WSeS/HfS₂ van der Waals heterostructure / HSE06 with r2SCAN's spin-orbit shift / calculated energy gap of HfS₂ 2.01 eV / calculated energy gap of WSeS 1.90 eV
Al₀.₂₅In₀.₇₅As/In₀.₇₅Al₀.₂₅As₀.₃₇₅P₀.₆₂₅ heterojunction, pseudomorphic on InP(001) / HSE06 + SOC / conduction band offset E_c(In0.75Al0.25As0.375P0.625) − E_c(Al0.25In0.75As) 0.274 eV / valence band offset E_v(Al0.25In0.75As) − E_v(In0.75Al0.25As0.375P0.625) 0.290 eV / calculated energy gap of Al0.25In0.75As 0.878 eV / calculated energy gap of In₀.₇₅Al₀.₂₅As₀.₃₇₅P₀.₆₂₅ 1.44 eV
orthorhombic Pb₃O₄ (100)/cubic Si (111) interface, lattice match 2 / r2SCAN+rVV10 / interfacial work of separation 3.10 J/m2 / closest atomic contact across the interface 1.62 angstrom / interface dipole potential 0.0793 eV
β-Ga1.75In0.25O3/β-AlGa0.75In0.25O3 heterojunction, pseudomorphic on β-Ga1.75In0.25O3(010) / a dielectric-dependent hybrid + SOC / conduction band offset E_c(β-AlGa0.75In0.25O3) − E_c(β-Ga1.75In0.25O3) 0.814 eV / calculated energy gap of β-Ga1.75In0.25O3 4.75 eV / calculated energy gap of β-AlGa0.75In0.25O3 5.58 eV
cubic Pd₃Sn (110)/hexagonal ZrNi₃ (101̄0) interface / r2SCAN+rVV10 / interfacial work of separation 3.43 J/m2 / closest atomic contact across the interface 2.33 angstrom / contact potential difference Φ(Pd₃Sn) − Φ(ZrNi₃) -0.575 eV
orthorhombic RuSi₂ (#64) / r2SCAN / crystal density 6.25 g/cc / decomposition energy (negative if stable) -47 meV per atom / cohesion energy 5.78 eV atom⁻¹
BP (001)–Ru interface / r2SCAN with HSE06 band edges (remark: this method failed a lab check: a barrier's change between two contacts on one III–V crystal; this method failed a lab check: a barrier's change between two nitrides or other such compounds on Si or Ge) / n-SBH 1.23 eV / p-SBH 0.717 eV
cubic Rb₃AuO (110) on cubic NaCl (110), lattice match 2 / r2SCAN+rVV10 with HSE06 band edges / valence band offset E_v(Rb₃AuO) − E_v(NaCl) 4.27 eV / conduction band offset E_c(Rb₃AuO) − E_c(NaCl) -1.45 eV
Ge0.25Si0.75/Sn0.0625Ge0.9375 heterojunction, pseudomorphic on Ge0.25Si0.75(001) / HSE06 + SOC / conduction band offset E_c(Sn0.0625Ge0.9375) − E_c(Ge0.25Si0.75) 0.305 eV / valence band offset E_v(Ge0.25Si0.75) − E_v(Sn0.0625Ge0.9375) -0.924 eV / calculated energy gap of Ge0.25Si0.75 1.02 eV / calculated energy gap of Sn0.0625Ge0.9375 0.401 eV
trigonal Li₂CeN₂ (0001)/CaFe2O4-type SrY₂O₄ (100) interface / r2SCAN+rVV10 / interfacial work of separation 1.39 J/m2 / closest atomic contact across the interface 1.82 angstrom / interface dipole potential 0.622 eV
orthorhombic SiSe (#36) / r2SCAN+rVV10 / heat of formation -0.3 eV atom⁻¹
hexagonal MoSe₂ (0001) on trigonal SrGeTeO₆ (0001) / r2SCAN+rVV10 with HSE06 band edges / valence band offset E_v(MoSe₂) − E_v(SrGeTeO₆) 0.562 eV / conduction band offset E_c(MoSe₂) − E_c(SrGeTeO₆) -3.28 eV
ML ZrNCl supported on Sb (0001) / r2SCAN+rVV10 with HSE06 band edges (remark: this method failed a lab check: a barrier's change between two contacts, against spectra) / n-SBH 0.227 eV / p-SBH 2.65 eV
orthorhombic Al₄CO₄ (010)/monoclinic Ga₂O₃ (100) interface / r2SCAN+rVV10 / interfacial work of separation 0.864 J/m2 / closest atomic contact across the interface 1.98 angstrom / interface dipole potential 0.0184 eV
K(110) on CeO2(111) (fluorite structure) / r2SCAN+rVV10 (remark: this method failed a lab check: a work of adhesion's change between two substrates) / interfacial work of separation 1.03 J/m2 / interfacial work of adhesion (bounded above by 2γ of the metal) 0.265 J/m2 / Young's contact angle 0 deg
AlZn on amorphous HfO2 / r2SCAN (remark: a learned potential made the glass) / vacuum work function of the separated metal slab 4.12 eV / work of adhesion W_ad for rigid separation 1.72 J/m2